According to DFT-r2SCAN, WSiC2 [Pmc21, #26] has a D(E) averaged from about 0.2 eV below to about 0.2 eV above EF of 0.288 states/eV per atom. At the DFT-HSE06 level, GaPd7 [Fm-3m, #225] shows a D(E) averaged from about 0.2 eV below to about 0.2 eV above EF of 0.942 states/eV per atom. According to DFT-PBEsol, Ti2YN3 [I4/mmm, #139] (at 1.5 GPa) has a D(E) averaged from about 0.2 eV below to about 0.2 eV above EF of 0.396 states/eV per atom. At the PBEsol+SOC level, PuCl3 [P63/m, #176] (under biaxial strain of +1.5% in the (0001) plane) (remark: doubtful) shows a D(E) averaged from about 0.2 eV below to about 0.2 eV above EF of 1.996 states/eV per atom. At the OFR2 level, Pd3InSnBi [R3] shows a D(E) averaged from about 0.2 eV below to about 0.2 eV above EF of 0.384 states/eV per atom. According to PBEsol+SOC, Ag3Au [I4/mmm, #139] has a D(E) averaged from about 0.2 eV below to about 0.2 eV above EF of 0.276 states/eV per atom and an average band velocity magnitude at EF of 12.36 10⁵ m/s. At the r²SCAN+SOC level, VTa2CN2 [Pm, #6] shows a D(E) averaged from about 0.2 eV below to about 0.2 eV above EF of 0.270 states/eV per atom. According to r²SCAN+SOC, Ni3Ag [Pm-3m] (on the lattice of Ni3In) has a D(E) averaged from about 0.2 eV below to about 0.2 eV above EF of 1.047 states/eV per atom, a maximum spin magnetic moment on a single atom of 0.635 μ_B and a max. abs. orbital moment on a single atom of 0.061 μ_B.